DFT results

Crystal, Space group, Functional, Remark, Enthalpy of mixing ΔH_mix from the R-3m end members RbWCl6 and RbMoCl6 [meV atom⁻¹]
WMoRb2Cl12, R-3m, optPBE-vdW, doubtful: it includes the strain energy of another functional's geometry, -12.99